γ-nitrogen (N) (under 2 GPa pressure) was studied in r²SCAN+D3(BJ) (remark: doubtful: two programs disagree under rVV10), where its volume equals 16 Å³/atom.
hexagonal Li2NbVS4 (#187) was studied in PET-OMat-S (machine-learned potential), where its shear modulus (Hill average) equals 53.45 GPa, its Young's modulus (Hill average) equals 132.6 GPa, its elastic constant C11 equals 186.0 GPa, its elastic constant C12 equals 73.46 GPa, its elastic constant C13 equals 33.69 GPa and its elastic constant C33 equals 134.2 GPa.
trigonal Hf2WS5Te (#156) was studied in rVV10, where its elastic constant C44 equals 12.85 GPa and its Poisson's ratio (Hill average) equals 0.244.
orthorhombic Ga2B2N3As (#44) (constrained to the Al2B2N3As lattice) was studied in HSE06 hybrid DFT, where its calculated smallest direct gap equals 2.435 eV.
orthorhombic HfSiO4 (#65) (+1.2% (010) biaxial strain) was studied in mBJ, where its hole mass (harmonic mean over directions) equals 1.998 m_e.
trigonal Ga3Al3P4Sb2 (#156) (constrained to the Ga3Al3P4As2 lattice) was studied in HSE06 hybrid DFT, where its calculated band gap equals 0.7 eV.
Within DFT (PBEsol), monoclinic Lu6O3N2 (#12) is found to have a bulk modulus of 154 GPa.
tetragonal NbPt5Zn2 (#139) (-3% (001) biaxial strain) was studied in MS-PBEl, where its density of states within about 0.2 eV of the Fermi level equals 0.359 states/eV per atom.
Within HSE06 hybrid DFT, AuAlO2 (Pna21) (on the lattice of AgAlO2) is found to have a calculated band gap of 2.2 eV.
rhombohedral LuGaB2O6 (#148) was studied in r2SCAN meta-GGA, where its bulk modulus equals 184 GPa.
Within r2SCAN meta-GGA, trigonal Mn4TaNbO9 (#158) (remark: doubtful) is found to have a mean electron effective mass of 0.99 m_e.
Within r2SCAN meta-GGA, triclinic CaMgZn2Se4 (#1) is found to have a volume of 27 Å³/atom.
HfZr2TiO8 (C222) (+3% biaxial strain in the (010) plane) was studied in DFT (PBEsol), where its lattice constant a equals 5.723 Å, its lattice constant b equals 10.01 Å, its lattice constant c equals 5.730 Å, its density equals 5.430 g/cm³, its mean distance to the nearest neighbour equals 2.025 Å and its shortest distance from O to its first shell of neighbours equals 1.981 Å.
Within DFT-LDA, YFeB (P4/nmm) (at 4 GPa) (remark: doubtful) is found to have a volume of 14 Å³/atom.
Within LAK, La2TaNbN4O2 (Pm) (remark: doubtful) is found to have a hole mass (harmonic mean over directions) of 1.532 m_e.
Within DFT (PBEsol), rocksalt PbTe (#225) is found to have a density of 8.313 g/cm³, a mean distance to the nearest neighbour of 3.222 Å, a lattice constant a of 6.443 Å and a mean distance from the Pb site to its 6 nearest neighbours of 3.222 Å. Experimentally, it has a density of 8.16 g/cm³ (altaite, 293 K) and a = 6.462 Å (cubic, 299 K).